Simulation summary

Within GGA-PBEsol, indium bismuthide(100) surface (P4/nmm) (7.3 Å thick film) is found to have an average nearest-neighbor distance of 3.195 Å, a vertical distance between the film's topmost and bottommost nuclei of 4.821 Å and a min. internuclear distance of 3.133 Å.